With ωB97M-V//ωB97X-D3(BJ), we obtain for the gas-phase dissociation Ta(NtBu)(NEtMe)2⁻ → Ta(NEtMe)2⁻ + NtBu (remark: not checked against measurements; a ground state's spin is unsure) an E_diss at 0 K of 6.27 eV.
With r2SCAN meta-GGA, we obtain for an O vacancy (charge +1; the missing O was bonded to 1 In, 1 Ga and 1 Zn; nearest metals Ga at 1.9 Å, Zn at 2.5 Å, In at 2.6 Å, In at 3.1 Å and Ga at 3.4 Å) in amorphous InGaZnO_x (In/Ga/Zn molar ratio 3/2/1) (remark: not checked against measurements; a learned potential made the glass; it may ionize in a larger cell; this form is never the stable one in HSE06) an rms width of the whole ESR spectrum from In, Ga and H hyperfine coupling of 103.5 mT, a standard deviation of the full EPR spectrum due to In, Ga and H hyperfine splittings excluding the largest-contributing nucleus of 28.2 mT and a spin PR (fraction of the ~170-atom supercell) of 0.031.
Calculations on CCH2CH2CCCH2CHC adsorbed on Ir(211) with rev-vdW-DF2 yield a Bader charge on the adsorbate (net) of -0.77 e, a work function shift on adsorption at 1 adsorbate per 1.09 nm² of -1.11 eV and a wavenumber of the stiffest harmonic adsorbate mode of 3039 1/cm.
Calculations on CH3OH on Pt(111) with optB88-vdW//rev-vdW-DF2 (remark: the same calculation in rev-vdW-DF2 missed its lab check on binding energies) yield a free energy of adsorption with harmonic vibrational contributions at 200 °C and 10 Pa of 0.56 eV, a free energy of adsorption with harmonic vibrational contributions at 300 °C and 10 Pa of 0.79 eV and a free energy of adsorption with harmonic vibrational contributions at 400 °C and 10 Pa of 1.02 eV.
With B2GP-PLYP-D3(BJ)//ωB97X-D3(BJ), we obtain for the electron-impact fragmentation of Ru(OH)3 gas into the positive ion Ru(OH)2⁺ and the negative ion OH⁻ (remark: not checked against measurements; a ground state's spin is unsure) a thermodynamic threshold energy at 0 K of 9.93 eV.
Calculations on cation-deficient wurtzite Zn0.67Mg0.33O with 2.08% of cation sites vacant to compensate Al on 4.17% of cation sites (0 GPa, Zn29Mg16Al2O48 quasirandom supercell, single configuration) with HSE06 hybrid DFT (remark: this method missed its lab check) yield a calculated energy band gap (counting any defect levels) of 2.8 eV.
Calculations on the reaction Al* + F* + H(Me2amd)(g) → Al(Me2amd)* + HF(g) (Me2amd = N,N'-dimethylacetamidinate) at a top Al atom (originally bonded to 5 F) on amorphous AlF3 (lateral cell area of 1.39 nm²) with r²SCAN+rVV10 (remark: not checked against measurements; one site of one small amorphous model) yield a reaction energy of the ligand's uptake of 0.03 eV.
Calculations on a surface Zr atom (bonded to 6 O, and to O of the adsorbate; 1.6 Å below the adsorbate-free surface's top heavy atom) beside the adsorbed product of the step O-Hf(C5H5)(NMe2)2* + H2O → O-Hf(C5H5)(NMe2)(OH)* + HNMe2 (earlier: HfCp(NMe2)3 binds at O-H and loses NMe2 as HNMe2) on monoclinic ZrO2(-111) hydroxylated to 4.5 bridged OH groups/nm² (surface coverage 0.75 nm⁻²) with PBEsol ΔSCF on r²SCAN+rVV10 geometries (remark: its lab check passed, but had no case like this; its calibration, in a metal, may not carry over; the product may have lower forms; less sure for a transition metal in a compound) yield an EB(Zr 3d5/2) (adsorbate-free surface E_vac = 0, calibrated to one experimental line) of 185.80 eV.
Calculations on wurtzite-type Ga0.75Sc0.25N with gadolinium substituted on 4.17% of the cation sites (single-domain, fully relaxed Ga34Sc12Gd2N48 supercell, one special quasi-random structure) with HSE06 hybrid DFT (remark: not checked against measurements) yield a piezoelectric stress constant e33 of 1.60 C m⁻², a piezoelectric stress constant e31 of -0.50 C m⁻², a piezoelectric stress constant e15 of -0.27 C m⁻² and an e31,eff of a substrate-clamped thin film of -1.26 C m⁻².
With r²SCAN+rVV10, we obtain for single Pd atom on a freestanding hexagonal-phase SiO2 bilayer, pristine (remark: this method missed its lab check) an Eb at the lowest-energy site, relative to the free atom (positive = bound) of 1.34 eV and a most favorable site energy measured from bulk palladium of 3.10 eV.
With DD-PBE0, we obtain for (O2)_i in a-InGaO (In:Ga = 2:1) (site: beside a void, form at q = 0: triplet O2, metal bonds: none on either O) (remark: a learned potential made the glass; not checked against measurements, and a related check on crystals missed; one site in one model; includes a lasting rearrangement of the glass) a (0/-2) defect level below the bottom of the conduction band of 0.51 eV and a (-1/-2) defect level below the bottom of the conduction band of 0.60 eV.
Calculations on Fe_{i} in diamond cubic Si (Fd-3m, no. 227) (charge +1, spin 3/2, about C3v symmetry, nucleus: Si with 4 Si at 2.35 to 2.39 Å and 1 Fe at 2.78 Å, 2.78 Å from the atom with the most spin, mean of 3 alike) with PBEsol on HSE06 geometries yield a Voronoi atomic spin population ρ of -0.004 electrons.